Q: What does DFT (PBEsol) give for Mg6SO3Se2 [P1] (+1% biaxial strain in the (100) plane)?
A: The lowest optical phonon at the zone centre (negative if imaginary) is 64.48 cm⁻¹, the mean electronic relative permittivity is 4.530 and the long-wavelength refractive index (mean over directions) is 2.128.